monoclinic P21/c Hf0.5Zr0.5O2 doped with 6.25% Ce on the cation sites (coherent with the (111) plane of the polar phase at +1% biaxial strain, in its own most stable orientation, one SQS supercell (Hf15Zr15Ce2O64)) was studied in r2SCAN+rVV10 (remark: not checked against measurements), where its shortest axis of the pseudocubic unit cell equals 4.964 Å, its intermediate edge length of the pseudocubic cell equals 5.105 Å and its longest pseudocubic lattice parameter equals 5.320 Å.